Simulation summary

| Compound | Space group | Case | Theory | Result |
|---|---|---|---|---|
| rock salt tantalum(IV) carbide | - | As-on-Ta substitution (AsTa), 1 out of 27 | r²SCAN | cell parameter a 4.464 Å; doped-site bond distance d$_{avg}$, averaged over the 6 nearest neighbours 2.195 Å; volume change per atom 0.127 % |
| GaIn$_{6}$As$_{2}$Sb$_{5}$ | R3m, no. 160 | - | r2SCAN+D4 | formation energy from the elements -0.22 eV per atom |